DFT results

Crystal; Case; Theory; Remark; Result
a-HfO₂ (6.7 OH/nm²); "reaction Hf(NMe2)4 → HfC8H24N4(H)* (in which the surface's O-H bond parts, with what it took from the surface in brackets; Hf(NMe2)4 = tetrakis(dimethylamido)hafnium) at a full inhibitor layer of butyl(dimethylamino)dimethylsilane (bound by SiMe2(nBu)(NMe2) + H* → SiC6H15* + C2H7N; 2.5 per nm²), supercell area of 1.19 nm²"; HSE06-D3(BJ)//r2SCAN+rVV10; "not checked against measurements; one patch of a glass that a learned potential made"; "E_TS relative to the separated reactants 0.67 eV; surface reaction barrier starting from the adsorbed state 1.51 eV"
clean (100)-oriented TiN surface; "tricarbonyl(trimethylenemethane)ruthenium adsorbed on a full inhibitor layer of pentanenitrile (bound by BuCN → C5H8N* + ½ H2; 2.8 per nm²), supercell area of 1.78 nm²"; optB88-vdW//r2SCAN+rVV10; "not checked against measurements; its electronic state is in doubt"; molecular adsorption energy (negative if bound) -1.00 eV
W(110) with a (2×1) overlayer of 0.5 ML O in threefold hollow sites; "reaction Ru(EtCp)2 → C14H17Ru* + H* (by C-H scission, on the surface's metal atoms; Ru(EtCp)2 = bis(ethylcyclopentadienyl)ruthenium) at a full inhibitor layer of aniline (bound by aniline → C6H6N* + ½ H2; 3.5 per nm²), 10 Pa gas pressure, 1.70 nm² cell"; transition-state theory on r2SCAN+rVV10; "not checked against measurements; an unconfirmed saddle; assumes that the H is carried off; the inhibitors move aside, over an unknown barrier; with estimated vibrations"; "log10 of the site-normalized net reaction rate in s⁻¹ at 150 °C, with competing channels neglected -22.6; log10 of the site-normalized net reaction rate in s⁻¹ at 250 °C, with competing channels neglected -18.5; log10 of the site-normalized net reaction rate in s⁻¹ at 350 °C, with competing channels neglected -15.6"
a-SiO₂ (4.1 OH/nm²); "reaction RuCpEt(CO)2 → Ru(C5H5)Et(CO)* + CO (RuCpEt(CO)2 = dicarbonyl(cyclopentadienyl)(ethyl)ruthenium) at a full inhibitor layer of bis(dimethylamino)dimethylsilane (bound by SiMe2(NMe2)2 + H* → SiC4H12N* + C2H7N; 2.1 per nm²), 10 Pa gas pressure, 1.45 nm² cell"; transition-state theory on rev-vdW-DF2//r2SCAN+rVV10; "not checked against measurements; from a constrained structure, not a true saddle; one patch of a glass that a learned potential made; the slab has a lower form; with estimated vibrations"; "log10 of the site-normalized net reaction rate in s⁻¹ at 150 °C, with competing channels neglected -28.3; log10 of the site-normalized net reaction rate in s⁻¹ at 250 °C, with competing channels neglected -23.1; log10 of the site-normalized net reaction rate in s⁻¹ at 350 °C, with competing channels neglected -19.5"
Ru(0001) (clean surface); "reaction [C6H5FN]* + Ru(tmm)(CO)3 → [C6H5FN]Ru(tmm)(CO)2* + CO (Ru(tmm)(CO)3 = tricarbonyl(trimethylenemethane)ruthenium) at a full inhibitor layer of FC6H4NH2 (bound by FC6H4NH2 → C6H5NF* + ½ H2; 2.5 per nm²), less one molecule per cell,, supercell area of 1.57 nm²"; optB88-vdW//r2SCAN+rVV10; "not checked against measurements; from a constrained structure, not a true saddle"; "E_TS relative to the separated reactants 0.67 eV; surface reaction barrier starting from the adsorbed state 0.94 eV"
bare Cu(111); "reaction [C6H6N]* + SiH2(NEt2)2 → NEt2* + [C6H6N]SiH2(NEt2) (SiH2(NEt2)2 = bis(diethylamino)silane) at a full inhibitor layer of aniline (bound by aniline → C6H6N* + ½ H2; 5.4 per nm²), 1.48 nm² cell"; r2SCAN+rVV10; "a surface atom is drawn up, over an unknown barrier; an unconfirmed saddle"; "partial charge of the reacting Cu atom at the transition state from Bader analysis 0.67 e; partial charge of the reacting Si atom at the transition state from Bader analysis 2.96 e"
a-Al₂O₃ (7.2 OH/nm²); "reaction O-[C3H9Si]* + WF6 → O-WF5* + [C3H9Si]F at a full inhibitor layer of (dimethylamino)trimethylsilane (bound by SiMe3(NMe2) + H* → SiC3H9* + C2H7N; 2.7 per nm²), supercell area of 1.11 nm²"; optB88-vdW//r2SCAN+rVV10; "not checked against measurements; one patch of a glass that a learned potential made; the slab has a lower form"; "E_TS relative to the separated reactants 0.59 eV; surface reaction barrier starting from the adsorbed state 1.11 eV; reaction energy before product desorption, relative to the separated reactants -1.85 eV; reaction energy from the separated reactants to the separated products -0.95 eV"